First-principles data

According to PBEsol ΔSCF on r2SCAN geometries, an N atom (bonded to 4 Ti at 2.05 to 2.12 Å and 1 Hf at 2.17 Å; 2.2 Å from the defect's centre; in the electrode's outer plane) at a Ti vacancy (in the electrode's outer plane) in a stack of amorphous HfO2 capacitor with TiN(001) electrodes (remark: atoms' shifts narrowly missed their lab check; one small model of the interface; the stack has a lower, rebuilt form) has a ΔBE (N 1s, same atom, with defect minus without) of -0.72 eV, an initial-state component of the N 1s CLS vs. the same atom in the defect-free cell of -0.67 eV and a core-hole screening contribution to the N 1s shift with respect to the same atom in the absence of the defect of -0.05 eV.